First-principles data

Formula  Symmetry  Theory  Compression modulus [GPa]  measured
AlB2-type ZrB₂  -  GGA-PBEsol  251  bulk modulus = 218 GPa
ordered Sr₀.₅Ca₀.₅Sn  Pmma  r²SCAN  38  -
Ni₂Zr₂Sc  C2/m  r²SCAN  110  -
TaTi₉Ca₉NaSi₁₀O₅₀  P1  r2SCAN+U  131  -